Computed values

formula  system  theory  remark  binding energy (positive if bound) relative to interstitial H 6.6 Å into the Si0.75Ge0.25 (Fermi level at the VBM of Si0.75Ge0.25) [eV]  binding energy (positive if bound) relative to interstitial H 6.6 Å into the Si0.75Ge0.25 (Fermi level at mid-gap of Si0.75Ge0.25) [eV]  binding energy (positive if bound) relative to interstitial H 6.6 Å into the Si0.75Ge0.25 (Fermi level at the CBM of Si0.75Ge0.25) [eV]
B on Si's site with added H near the interface of HfO2/SiO2 on Si0.75Ge0.25(001) strained to Si  7.3 Å into the Si0.75Ge0.25 from interface 1, the upper (001) face of Si0.75Ge0.25 against SiO2  r2SCAN  one site in one model; not checked against measurements  0.85  0.85  0.30